DFT results

With r²SCAN+DMFT at 600 K, paramagnetic, we obtain for K2NiF4-type Ba₂O₄Ru in I4/mmm a largest instantaneous local moment along one axis by DMFT of 1.80 μB, a paramagnet's largest lasting local moment along one axis by DMFT of 1.10 μB and a gap of the paramagnet by DMFT of 0.0 eV.
With r²SCAN+DMFT at 600 K, paramagnetic, we obtain for cubic BaNiO₆SrW in F4̄3m a largest instantaneous local moment along one axis by DMFT of 1.91 μB, a paramagnet's largest lasting local moment along one axis by DMFT of 1.87 μB and a gap of the paramagnet by DMFT of 3.3 eV.
With PBEsol+DMFT at 600 K, paramagnetic, we obtain for trigonal BaCoO₂ in P3₁21 a largest instantaneous local moment along one axis by DMFT of 2.86 μB, a paramagnet's largest lasting local moment along one axis by DMFT of 2.83 μB and a gap of the paramagnet by DMFT of 2.6 eV.
With r²SCAN+DMFT at 600 K, paramagnetic, we obtain for orthorhombic NaNi₃O₅ in Pnma a largest instantaneous local moment along one axis by DMFT of 1.84 μB and a paramagnet's largest lasting local moment along one axis by DMFT of 1.76 μB.
Calculations on rhombohedral MgO₄Ti₂ in R3m with r²SCAN+DMFT at 600 K, paramagnetic yield a largest instantaneous local moment along one axis by DMFT of 1.34 μB, a paramagnet's largest lasting local moment along one axis by DMFT of 0.49 μB and a paramagnet's gap by DMFT of 0.0 eV.
Calculations on monoclinic Li₃MnO₆Sb in C2 with PBEsol+DMFT at 600 K, paramagnetic yield a largest instantaneous local moment along one axis by DMFT of 3.19 μB, a paramagnet's largest lasting local moment along one axis by DMFT of 2.99 μB and a paramagnet's gap by DMFT of 2.7 eV.
Calculations on Co7O2(AsO6)(AsO4) in Imma with PBEsol+DMFT at 600 K, paramagnetic yield a largest instantaneous local moment along one axis by DMFT of 2.90 μB, a paramagnet's largest lasting local moment along one axis by DMFT of 2.88 μB and a gap of the paramagnet by DMFT of 2.68 eV.
Calculations on tetragonal Cu₂F₈GdNa in I422 with r²SCAN+DMFT at 600 K, paramagnetic yield a largest instantaneous local moment along one axis by DMFT of 0.97 μB and a paramagnet's largest lasting local moment along one axis by DMFT of 0.94 μB.
With r²SCAN+DMFT at 600 K, paramagnetic, we obtain for monoclinic lithium nickel dioxide in C2/m a largest instantaneous local moment along one axis by DMFT of 1.29 μB and a paramagnet's largest lasting local moment along one axis by DMFT of 0.96 μB.
With PBEsol+DMFT at 600 K, paramagnetic, we obtain for orthorhombic CoO₈V₃ in Iba2 a largest instantaneous local moment along one axis by DMFT of 2.87 μB, a paramagnet's largest lasting local moment along one axis by DMFT of 2.83 μB and a gap of the paramagnet by DMFT of 1.24 eV.
Calculations on orthorhombic triiron tetraoxide in Cmcm with PBEsol+DMFT at 600 K, paramagnetic yield a largest instantaneous local moment along one axis by DMFT of 4.75 μB and a paramagnet's largest lasting local moment along one axis by DMFT of 4.73 μB.
With PBEsol+DMFT at 600 K, paramagnetic, we obtain for Ag2MnF6 in P-3 a largest instantaneous local moment along one axis by DMFT of 3.10 μB, a paramagnet's largest lasting local moment along one axis by DMFT of 2.98 μB and a gap of the paramagnet by DMFT of 2.16 eV.
With r²SCAN+DMFT at 600 K, paramagnetic, we obtain for tetragonal Ni₂O₄Zn in I4₁/a a largest instantaneous local moment along one axis by DMFT of 1.31 μB and a paramagnet's largest lasting local moment along one axis by DMFT of 0.96 μB.
Calculations on trigonal CaCrF₆Li in P3̄1c with r²SCAN+DMFT at 600 K, paramagnetic yield a largest instantaneous local moment along one axis by DMFT of 3.01 μB and a paramagnet's largest lasting local moment along one axis by DMFT of 2.93 μB.
Calculations on Co2SiO4 in Pnma with PBEsol+DMFT at 600 K, paramagnetic yield a largest instantaneous local moment along one axis by DMFT of 2.91 μB, a paramagnet's largest lasting local moment along one axis by DMFT of 2.89 μB and a gap of the paramagnet by DMFT of 4.18 eV.
Calculations on MnGe2Se4 in R-3m with r²SCAN+DMFT at 600 K, paramagnetic yield a largest instantaneous local moment along one axis by DMFT of 4.07 μB, a paramagnet's largest lasting local moment along one axis by DMFT of 3.92 μB and a gap of the paramagnet by DMFT of 0.0 eV.
With PBEsol+DMFT at 600 K, paramagnetic, we obtain for tetragonal Cs₂O₁₃V₅ in I4mm a largest instantaneous local moment along one axis by DMFT of 1.62 μB, a paramagnet's largest lasting local moment along one axis by DMFT of 0.89 μB and a gap of the paramagnet by DMFT of 0.68 eV.
Calculations on thortveitite-type Mn2P2O7 in C2/m with PBEsol+DMFT at 600 K, paramagnetic yield a largest instantaneous local moment along one axis by DMFT of 4.89 μB, a paramagnet's largest lasting local moment along one axis by DMFT of 4.88 μB and a gap of the paramagnet by DMFT of 5.5 eV.
Calculations on rhombohedral AlCr₃Mn₂Se₈ in R3̄m with r²SCAN+DMFT at 600 K, paramagnetic yield a largest instantaneous local moment along one axis by DMFT of 4.77 μB, a paramagnet's largest lasting local moment along one axis by DMFT of 4.74 μB and a gap of the paramagnet by DMFT of 1.34 eV.
With r²SCAN+DMFT at 600 K, paramagnetic, we obtain for triclinic LiMoO₅P in P1̄ a largest instantaneous local moment along one axis by DMFT of 2.89 μB and a paramagnet's largest lasting local moment along one axis by DMFT of 2.71 μB.
With PBEsol+DMFT at 600 K, paramagnetic, we obtain for alpha-V2O5 in Pmmn a largest instantaneous local moment along one axis by DMFT of 1.46 μB, a paramagnet's largest lasting local moment along one axis by DMFT of 0.00 μB and a gap of the paramagnet by DMFT of 2.81 eV. Measurements on V2O5 (Pmmn) find a band gap of 2.34 eV.
With r²SCAN+DMFT at 600 K, paramagnetic, we obtain for monoclinic AgF₄Li₂ in C2/c a largest instantaneous local moment along one axis by DMFT of 0.95 μB, a paramagnet's largest lasting local moment along one axis by DMFT of 0.89 μB and a gap of the paramagnet by DMFT of 5.1 eV.
With PBEsol+DMFT at 600 K, paramagnetic, we obtain for orthorhombic rubidium iron tetrafluoride in Pmmn a largest instantaneous local moment along one axis by DMFT of 4.82 μB, a paramagnet's largest lasting local moment along one axis by DMFT of 4.80 μB and a gap of the paramagnet by DMFT of 4.9 eV.
With PBEsol+DMFT at 600 K, paramagnetic, we obtain for SrNi4O8 in R-3m a largest instantaneous local moment along one axis by DMFT of 1.85 μB, a paramagnet's largest lasting local moment along one axis by DMFT of 1.78 μB and a gap of the paramagnet by DMFT of 0.8 eV.
With PBEsol+DMFT at 600 K, paramagnetic, we obtain for YCu3Cr4O12 in Im-3 a largest instantaneous local moment along one axis by DMFT of 2.61 μB, a paramagnet's largest lasting local moment along one axis by DMFT of 2.24 μB and a gap of the paramagnet by DMFT of 0.0 eV.
With r²SCAN+DMFT at 600 K with a fixed double counting, paramagnetic, we obtain for cubic GeRu₂Ti in Fm3̄m a largest instantaneous local moment along one axis by DMFT of 1.47 μB and a paramagnet's largest lasting local moment along one axis by DMFT of 0.07 μB.
Calculations on monoclinic Li₂Mn₄N₃ in P2₁/c with PBEsol+DMFT at 600 K, paramagnetic yield a largest instantaneous local moment along one axis by DMFT of 4.27 μB, a paramagnet's largest lasting local moment along one axis by DMFT of 4.17 μB and a paramagnet's gap by DMFT of 0.0 eV.